Within r²SCAN, the Mg-Hf pair (Mg_Zn–Hf_In) in InGaZnO₄ [P2/m] (row-ordered Ga/Zn, charge state +1, at the In site coordinated by 6 O (2.17–2.23 Å)) is found to have a Bader charge of O (one atom 4.3 Å from the defect's centre) of -1.30 e, a Bader charge of Ga (one atom 4.5 Å from the defect's centre) of 1.92 e, a Bader charge of Zn (one atom 4.6 Å from the defect's centre) of 1.33 e, a Bader charge of Zn (one atom 5.2 Å from the defect's centre) of 1.33 e and a Bader charge of O (one atom 5.9 Å from the defect's centre) of -1.31 e. An O atom (in C3H10NOSi; bonded to H and Si; accepting an H bond from O, donating an H bond to O) of the adsorbed product of the step O-SiMe2(NMe2)* + H2O → O-SiMe(NMe2)(OH)* + CH4 (earlier: SiMe2(NMe2)2 binds at O-H and loses NMe2 as HNMe2) on α-cristobalite SiO₂(101) with 4.9 Q³ silanols/nm² (surface coverage 0.61 nm⁻²) was studied in r2SCAN on r2SCAN+rVV10 geometries (remark: the product may have lower forms), where its Bader charge of O (ground state) equals -1.46 e, its Bader charge of O (with the core hole, counting its charge) equals -0.86 e and its adsorbate's gain of Bader electrons with the core hole (which overstates the charge transfer) equals 0.13.